Calculated properties

formula  case  functional  remark  initial-state O 1s binding energy relative to the average for oxygen in the defect-free film [eV]  initial-state ΔBE(O 1s) vs. the same atom without the defect [eV]
amorphous InGaZnO<sub>4</sub> generated with a cooling rate of 270 K/ps  O atom (bonded to 2 In and 1 Zn; 2.13 Å from the defect) at an O vacancy (charge +2; the missing O was bonded to 1 In and 3 Zn; nearest metals Zn at 1.9 Å, Zn at 2.1 Å, In at 2.6 Å, Zn at 2.9 Å and Ga at 3.3 Å)  DFT-r2SCAN  not checked against measurements; a learned potential made the glass; includes a lasting rearrangement of the glass; without the cell's charged background, about 0.2 eV higher per unit of positive charge; with the core hole its sign may differ  -0.03  0.46